First-principles data

inverse Heusler CoFe₂Ti | r2SCAN | reflectance (450 nm): 53 % | reflectance (550 nm): 57 % | reflectance (633 nm): 54 % | reflectance (650 nm): 53 %
Ba₂PtSi (R3m) | r²SCAN+rVV10 | reflectance (450 nm): 39 % | reflectance (550 nm): 46 % | reflectance (633 nm): 54 % | reflectance (650 nm): 55 %